Computed values

With optB88-vdW//rev-vdW-DF2, we obtain for CH₃O adsorbed on the (0001) surface of Ru precovered with 1.9 chd per nm² (1.59 nm² cell, chd: 1,3-cyclohexadiene) (remark: the same calculation in rev-vdW-DF2 missed its lab check on clean surfaces) a formation energy referenced to gas-phase CH₄, H₂O and H₂ of 0.41 eV.